Calculated properties

At the binary-encounter-Bethe (BEB) theory on G0W0 levels//ωB97X-D3(BJ) level, gaseous WCl5(OtBu) (name: (tert-butoxo)pentachlorotungsten) (remark: not checked against measurements) shows a total electron ionization cross section at 12 eV of 0.880 Å², a total electron ionization cross section at 15 eV of 4.79 Å², a total electron ionization cross section at 20 eV of 13.2 Å², a total electron ionization cross section at 30 eV of 24.5 Å², a total electron ionization cross section at 50 eV of 33.5 Å² and a total electron ionization cross section at 70 eV of 35.2 Å². According to binary-encounter-Bethe (BEB) theory on G0W0 levels//ωB97X-D3(BJ), gaseous GeCl3(dmae) (name: trichloro(2-dimethylaminoethoxy)germane) (remark: not checked against measurements) has a total electron ionization cross section at 12 eV of 0.669 Å², a total electron ionization cross section at 15 eV of 3.72 Å², a total electron ionization cross section at 20 eV of 10.0 Å², a total electron ionization cross section at 30 eV of 19.3 Å², a total electron ionization cross section at 50 eV of 26.9 Å² and a total electron ionization cross section at 70 eV of 28.4 Å². According to binary-encounter-Bethe (BEB) theory on Hartree-Fock orbitals with an ωB97M-V threshold, gaseous RhCl2 (name: rhodium dichloride) (remark: not checked against measurements) has a total electron ionization cross section at 12 eV of 0.106 Å². According to binary-encounter-Bethe (BEB) theory on G0W0 levels//ωB97X-D3(BJ), gaseous SnMe4 (name: tetramethyltin) (remark: not checked against measurements) has a total electron ionization cross section at 12 eV of 0.858 Å², a total electron ionization cross section at 15 eV of 2.68 Å², a total electron ionization cross section at 20 eV of 7.06 Å², a total electron ionization cross section at 30 eV of 12.9 Å², a total electron ionization cross section at 50 eV of 17.0 Å² and a total electron ionization cross section at 70 eV of 17.5 Å². At the binary-encounter-Bethe (BEB) theory on G0W0 levels//ωB97X-D3(BJ) level, gaseous GaH3(thf) (name: trihydrido(tetrahydrofuran)gallium) (remark: not checked against measurements) shows a total electron ionization cross section at 12 eV of 0.613 Å², a total electron ionization cross section at 15 eV of 2.21 Å², a total electron ionization cross section at 20 eV of 5.72 Å², a total electron ionization cross section at 30 eV of 11.0 Å², a total electron ionization cross section at 50 eV of 15.5 Å² and a total electron ionization cross section at 70 eV of 16.5 Å². According to binary-encounter-Bethe (BEB) theory on G0W0 levels//ωB97X-D3(BJ), gaseous (CH2SiH3)2 (name: 1,4-disilabutane) (remark: not checked against measurements) has a total electron ionization cross section at 12 eV of 0.211 Å², a total electron ionization cross section at 15 eV of 2.11 Å², a total electron ionization cross section at 20 eV of 5.87 Å², a total electron ionization cross section at 30 eV of 11.0 Å², a total electron ionization cross section at 50 eV of 14.4 Å² and a total electron ionization cross section at 70 eV of 14.8 Å². At the binary-encounter-Bethe (BEB) theory on G0W0 levels//ωB97X-D3(BJ) level, gaseous TiF4(NMe3) (name: tetrafluoro(trimethylamine)titanium) (remark: not checked against measurements) shows a total electron ionization cross section at 12 eV of 0.0790 Å², a total electron ionization cross section at 15 eV of 0.598 Å², a total electron ionization cross section at 20 eV of 3.96 Å², a total electron ionization cross section at 30 eV of 9.84 Å², a total electron ionization cross section at 50 eV of 15.7 Å² and a total electron ionization cross section at 70 eV of 17.8 Å². According to binary-encounter-Bethe (BEB) theory on G0W0 levels//ωB97X-D3(BJ), gaseous BEt3 (name: triethylborane) (remark: not checked against measurements) has a total electron ionization cross section at 12 eV of 0.364 Å², a total electron ionization cross section at 15 eV of 2.35 Å², a total electron ionization cross section at 20 eV of 7.23 Å², a total electron ionization cross section at 30 eV of 14.2 Å², a total electron ionization cross section at 50 eV of 19.6 Å² and a total electron ionization cross section at 70 eV of 20.6 Å². According to binary-encounter-Bethe (BEB) theory on G0W0 levels//ωB97X-D3(BJ), gaseous SiCl3(SH) (name: trichloro(sulfanyl)silane) (remark: not checked against measurements) has a total electron ionization cross section at 12 eV of 0.202 Å², a total electron ionization cross section at 15 eV of 2.10 Å², a total electron ionization cross section at 20 eV of 6.29 Å², a total electron ionization cross section at 30 eV of 11.9 Å², a total electron ionization cross section at 50 eV of 16.0 Å² and a total electron ionization cross section at 70 eV of 16.6 Å². At the binary-encounter-Bethe (BEB) theory on Hartree-Fock orbitals with an ωB97M-V threshold level, gaseous InCl2(hfac) (name: dichloro(hexafluoroacetylacetonato)indium) (remark: not checked against measurements) shows a total electron ionization cross section at 12 eV of 0.151 Å², a total electron ionization cross section at 15 eV of 1.37 Å², a total electron ionization cross section at 20 eV of 4.55 Å², a total electron ionization cross section at 30 eV of 11.3 Å², a total electron ionization cross section at 50 eV of 19.0 Å² and a total electron ionization cross section at 70 eV of 22.0 Å². According to binary-encounter-Bethe (BEB) theory on G0W0 levels//ωB97X-D3(BJ), gaseous TiCl4(OH2) (name: aquatetrachlorotitanium) (remark: not checked against measurements) has a total electron ionization cross section at 12 eV of 0.205 Å², a total electron ionization cross section at 15 eV of 2.72 Å², a total electron ionization cross section at 20 eV of 7.45 Å², a total electron ionization cross section at 30 eV of 13.7 Å², a total electron ionization cross section at 50 eV of 18.6 Å² and a total electron ionization cross section at 70 eV of 19.5 Å². According to binary-encounter-Bethe (BEB) theory on Hartree-Fock orbitals with an ωB97M-V threshold, gaseous GaCl(OH)2 (name: chlorodihydroxogallium) (remark: not checked against measurements) has a total electron ionization cross section at 12 eV of 0.00454 Å². At the binary-encounter-Bethe (BEB) theory on G0W0 levels//ωB97X-D3(BJ) level, gaseous CoOCl2 (name: dichlorooxocobalt) (remark: not checked against measurements) shows a total electron ionization cross section at 12 eV of 0.0239 Å², a total electron ionization cross section at 15 eV of 1.11 Å², a total electron ionization cross section at 20 eV of 3.41 Å², a total electron ionization cross section at 30 eV of 6.64 Å², a total electron ionization cross section at 50 eV of 9.68 Å² and a total electron ionization cross section at 70 eV of 10.6 Å². According to binary-encounter-Bethe (BEB) theory on Hartree-Fock orbitals with an ωB97M-V threshold, gaseous HfCl3(OiPr) (name: trichloro(isopropoxo)hafnium) (remark: not checked against measurements) has a total electron ionization cross section at 12 eV of 0.206 Å² and a total electron ionization cross section at 15 eV of 1.89 Å². According to binary-encounter-Bethe (BEB) theory on G0W0 levels//ωB97X-D3(BJ), gaseous LuCl3 (name: lutetium trichloride) (remark: not checked against measurements) has a total electron ionization cross section at 12 eV of 0.0254 Å², a total electron ionization cross section at 15 eV of 2.08 Å², a total electron ionization cross section at 20 eV of 5.50 Å², a total electron ionization cross section at 30 eV of 9.89 Å², a total electron ionization cross section at 50 eV of 13.4 Å² and a total electron ionization cross section at 70 eV of 14.1 Å². According to binary-encounter-Bethe (BEB) theory on Hartree-Fock orbitals with an ωB97M-V threshold, gaseous MnOF2 (name: difluorooxomanganese) (remark: not checked against measurements; its ionization threshold is unsure) has a total electron ionization cross section at 12 eV of 0.00459 Å² and a total electron ionization cross section at 15 eV of 0.0843 Å². According to binary-encounter-Bethe (BEB) theory on G0W0 levels//ωB97X-D3(BJ), gaseous AlO(OH) (name: hydroxooxoaluminium) (remark: not checked against measurements) has a total electron ionization cross section at 12 eV of 0.422 Å², a total electron ionization cross section at 15 eV of 1.26 Å², a total electron ionization cross section at 20 eV of 2.70 Å², a total electron ionization cross section at 30 eV of 4.68 Å², a total electron ionization cross section at 50 eV of 6.40 Å² and a total electron ionization cross section at 70 eV of 6.85 Å². According to binary-encounter-Bethe (BEB) theory on Hartree-Fock orbitals with an ωB97M-V threshold, gaseous ScCl3(py) (name: trichloro(pyridine)scandium) (remark: not checked against measurements) has a total electron ionization cross section at 12 eV of 0.334 Å², a total electron ionization cross section at 15 eV of 3.22 Å², a total electron ionization cross section at 20 eV of 8.43 Å², a total electron ionization cross section at 30 eV of 15.8 Å², a total electron ionization cross section at 50 eV of 22.0 Å² and a total electron ionization cross section at 70 eV of 23.3 Å². At the binary-encounter-Bethe (BEB) theory on G0W0 levels//ωB97X-D3(BJ) level, gaseous Sc(OH)3 (name: trihydroxoscandium) (remark: not checked against measurements) shows a total electron ionization cross section at 12 eV of 0.246 Å², a total electron ionization cross section at 15 eV of 1.48 Å², a total electron ionization cross section at 20 eV of 3.57 Å², a total electron ionization cross section at 30 eV of 6.43 Å², a total electron ionization cross section at 50 eV of 9.14 Å² and a total electron ionization cross section at 70 eV of 10.0 Å². According to binary-encounter-Bethe (BEB) theory on G0W0 levels//ωB97X-D3(BJ), gaseous CH2(SiH3)2 (name: 1,3-disilapropane) (remark: not checked against measurements) has a total electron ionization cross section at 12 eV of 0.0880 Å², a total electron ionization cross section at 15 eV of 1.69 Å², a total electron ionization cross section at 20 eV of 4.83 Å², a total electron ionization cross section at 30 eV of 9.02 Å², a total electron ionization cross section at 50 eV of 11.7 Å² and a total electron ionization cross section at 70 eV of 11.9 Å². According to binary-encounter-Bethe (BEB) theory on G0W0 levels//ωB97X-D3(BJ), gaseous RuOF3 (name: trifluorooxoruthenium) (remark: not checked against measurements) has a total electron ionization cross section at 12 eV of 0.0273 Å², a total electron ionization cross section at 15 eV of 0.266 Å², a total electron ionization cross section at 20 eV of 1.77 Å², a total electron ionization cross section at 30 eV of 4.67 Å², a total electron ionization cross section at 50 eV of 7.70 Å² and a total electron ionization cross section at 70 eV of 8.96 Å². At the binary-encounter-Bethe (BEB) theory on G0W0 levels//ωB97X-D3(BJ) level, gaseous CHCl2Br (name: bromodichloromethane) (remark: not checked against measurements) shows a total electron ionization cross section at 12 eV of 0.266 Å², a total electron ionization cross section at 15 eV of 2.05 Å², a total electron ionization cross section at 20 eV of 5.18 Å², a total electron ionization cross section at 30 eV of 9.40 Å², a total electron ionization cross section at 50 eV of 12.7 Å² and a total electron ionization cross section at 70 eV of 13.1 Å². At the binary-encounter-Bethe (BEB) theory on G0W0 levels//ωB97X-D3(BJ) level, gaseous SiF(OEt) (name: ethoxofluorosilicon) (remark: not checked against measurements) shows a total electron ionization cross section at 12 eV of 0.284 Å², a total electron ionization cross section at 15 eV of 1.19 Å², a total electron ionization cross section at 20 eV of 3.46 Å², a total electron ionization cross section at 30 eV of 7.09 Å², a total electron ionization cross section at 50 eV of 10.3 Å² and a total electron ionization cross section at 70 eV of 11.2 Å². According to binary-encounter-Bethe (BEB) theory on G0W0 levels//ωB97X-D3(BJ), gaseous Nb(iPr)F4 (name: tetrafluoro(isopropyl)niobium) (remark: not checked against measurements) has a total electron ionization cross section at 12 eV of 0.160 Å², a total electron ionization cross section at 15 eV of 0.817 Å², a total electron ionization cross section at 20 eV of 3.97 Å², a total electron ionization cross section at 30 eV of 9.40 Å², a total electron ionization cross section at 50 eV of 14.6 Å² and a total electron ionization cross section at 70 eV of 16.4 Å². At the binary-encounter-Bethe (BEB) theory on G0W0 levels//ωB97X-D3(BJ) level, gaseous AsO2Br (name: bromodioxoarsenic) (remark: not checked against measurements) shows a total electron ionization cross section at 12 eV of 0.0101 Å², a total electron ionization cross section at 15 eV of 0.965 Å², a total electron ionization cross section at 20 eV of 3.17 Å², a total electron ionization cross section at 30 eV of 6.29 Å², a total electron ionization cross section at 50 eV of 9.05 Å² and a total electron ionization cross section at 70 eV of 9.75 Å². According to binary-encounter-Bethe (BEB) theory on G0W0 levels//ωB97X-D3(BJ), gaseous TiF4(py) (name: tetrafluoro(pyridine)titanium) (remark: not checked against measurements) has a total electron ionization cross section at 12 eV of 0.228 Å², a total electron ionization cross section at 15 eV of 1.22 Å², a total electron ionization cross section at 20 eV of 4.92 Å², a total electron ionization cross section at 30 eV of 11.2 Å², a total electron ionization cross section at 50 eV of 17.4 Å² and a total electron ionization cross section at 70 eV of 19.6 Å². According to binary-encounter-Bethe (BEB) theory on G0W0 levels//ωB97X-D3(BJ), gaseous ZnF(OH) (name: fluoro(hydroxo)zinc) (remark: not checked against measurements) has a total electron ionization cross section at 12 eV of 0.0111 Å², a total electron ionization cross section at 15 eV of 0.365 Å², a total electron ionization cross section at 20 eV of 1.37 Å², a total electron ionization cross section at 30 eV of 3.10 Å², a total electron ionization cross section at 50 eV of 4.96 Å² and a total electron ionization cross section at 70 eV of 5.74 Å². According to binary-encounter-Bethe (BEB) theory on G0W0 levels//ωB97X-D3(BJ), gaseous ZnH(OSiMe3) (name: hydrido(trimethylsiloxo)zinc) (remark: not checked against measurements) has a total electron ionization cross section at 12 eV of 0.424 Å², a total electron ionization cross section at 15 eV of 2.22 Å², a total electron ionization cross section at 20 eV of 6.22 Å², a total electron ionization cross section at 30 eV of 11.9 Å², a total electron ionization cross section at 50 eV of 16.6 Å² and a total electron ionization cross section at 70 eV of 17.7 Å². At the binary-encounter-Bethe (BEB) theory on G0W0 levels//ωB97X-D3(BJ) level, gaseous (SiH2O)3 (name: cyclotrisiloxane) (remark: not checked against measurements) shows a total electron ionization cross section at 12 eV of 0.0678 Å², a total electron ionization cross section at 15 eV of 1.20 Å², a total electron ionization cross section at 20 eV of 4.44 Å², a total electron ionization cross section at 30 eV of 9.43 Å², a total electron ionization cross section at 50 eV of 13.6 Å² and a total electron ionization cross section at 70 eV of 14.6 Å². At the binary-encounter-Bethe (BEB) theory on G0W0 levels//ωB97X-D3(BJ) level, gaseous AsH2(NCO) (name: (isocyanato)arsine) (remark: not checked against measurements) shows a total electron ionization cross section at 12 eV of 0.307 Å², a total electron ionization cross section at 15 eV of 1.16 Å², a total electron ionization cross section at 20 eV of 3.11 Å², a total electron ionization cross section at 30 eV of 6.03 Å², a total electron ionization cross section at 50 eV of 8.50 Å² and a total electron ionization cross section at 70 eV of 9.09 Å².